First-principles data

Formula & Symmetry & System & Method & Remark & Result \\
\hline
tetragonal WIrO$_{4}$ & No. 113 & (100) surface, 9.2 Å thin film & GGA-PBEsol & - & avg. NN distance r$_{NN}$ 1.904 angstrom; slab thickness d between the centres of the outermost atoms 9.070 angstrom; smallest interatomic separation 1.813 angstrom \\
In3GaAlSb5 & Pm & - & r²SCAN & - & formation energy from the elements -0.2 eV/atom \\
rhombohedral Co$_{4}$GeSi$_{3}$ & No. 146 & - & GGA-PBEsol & - & a-axis length 6.250 angstrom; cell parameter along the c axis 7.705 angstrom \\
monoclinic Ga$_{5}$PAs$_{4}$ & No. 8 & antimony atom occupying an arsenic lattice site (site 3 of 4), sublattice concentration 1/12 & SevenNet-0 (machine-learned potential) & - & substitution energy 0.6 eV \\
antifluorite potassium telluride & - & neutral vacant tellurium site, calculated in a cell of 24 atoms & GGA-PBE & - & calculated largest eigenvalue gap in the neighborhood of the Fermi level 1.434 eV; calculated HOMO-LUMO gap 0.583 eV \\
VOF & Pmmn & sheet, 2 layers & PBE+D3(BJ) & doubtful & average interlayer distance d 5.781 angstrom \\
hexagonal TiMo$_{3}$N$_{4}$ & No. 187 & - & DFT-LDA & doubtful: it includes the strain energy of another functional's geometry & formation energy from the elements -1.2 eV/atom \\
rhombohedral In$_{2}$GaAl$_{2}$As$_{5}$ & No. 160 & - & MACE-MPA-0 (machine-learned potential) & without LO-TO splitting & highest Γ-point phonon frequency 335 1/cm \\